PBEsol+DMFT gives MnIr2Sn4 in R-3m (remark: not the ground state) a calculated band gap of 0.0 eV.
LAK gives Ag₂LaO₂SbSe₂ in P4mm a volume of 20 Å³/atom.
DFT (r2SCAN) gives ordered Mo₀.₅W₀.₅Ir₃Ge₄ in R3 (pressure: 8 GPa) a change in volume of -5.132 %.
hybrid DFT (HSE06) gives Ag2As2S7 in C2/m (on the lattice of Ag2P2S7) a calculated band gap of 0.0 eV.
hybrid DFT (HSE06) gives ZnZrN2 in I41/amd (remark: doubtful: it includes the strain energy of another functional's geometry) a formation energy of -1.0 eV/atom.
DFT (PBEsol) predicts that Nb₃Ru intermetallic in Cmcm has a volume of 16 Å³/atom.
PET-OMat-S (machine-learned potential) gives Ta5Mo2 in R-3m a lowest optical phonon at the zone centre (negative if imaginary) of 106.2 cm⁻¹.
DFT (r2SCAN) gives potassium tin hafnium selenide (K₂SnHfSe₄) in P1̄ a density of 5.186 g/cm³, a mean distance to the nearest neighbour of 2.846 Å, a lattice constant a of 8.263 Å, a lattice constant b of 8.437 Å and a lattice constant c of 8.670 Å.
r2SCAN+rVV10 predicts that As₂BIn₂P in Pm has a density of states within about 0.4 eV of the Fermi level of 0.067 states/eV per atom.
PET-OMat-S (machine-learned potential) gives cobalt manganese titanium oxide (CoMn₂TiO₆) in R3 a bulk modulus of 155 GPa.
MS-PBEl predicts that YNi₄Ga₂Al intermetallic in R3̄m (remark: doubtful: it includes the strain energy of another functional's geometry) has a formation energy of -0.5 eV/atom.
DFT (PBEsol) gives scandium indium aluminum nitride (Sc₃In₂Al₂N₇) in R3m a hole mass (harmonic mean over directions) of 0.618 m_e.
hybrid DFT (HSE06) predicts that chromium silver telluride (CrAgTe₄) in P2/m has a calculated band gap of 0.0 eV.
rev-vdW-DF2 predicts that tungsten molybdenum selenide (W₂MoSe₆) in P6̄m2 ((0001) biaxial strain, ε = -1.5%) has a mean electron effective mass of 0.52 m_e.
DFT (PBEsol) predicts that TiTaWCo intermetallic in F4̄3m has a bulk modulus of 224 GPa.
PBEsol+SOC gives SrPdSb in P63/mmc a density of states within about 0.2 eV of the Fermi level of 0.908 states/eV per atom.